* O_i near a-Al<sub>2</sub>O<sub>3</sub> on β-Ga<sub>2</sub>O<sub>3</sub>(-201), 4.2 Å into the β-Ga2O3 from interface 1, bonded to 2 O at charge +2, bonded to 3 Ga at charge -2: TASK (remark: one site in one model; a metastable level in HSE06; not converged with the cell's size; the same calculation in HSE06 missed its lab check) (-1/-2) charge transition level above the VBM of β-Ga<sub>2</sub>O<sub>3</sub> 2.05 eV